Computed values

Within DFT (PBEsol), Hf incorporated on the Nb sublattice (Hf_Nb) in TiNbCo4 in F-43m (1/4 substitution) (remark: doubtful) is found to have a net spin magnetic moment per cell of 2.918 Bohr magnetons and a maximum local spin moment of 0.198 Bohr magnetons.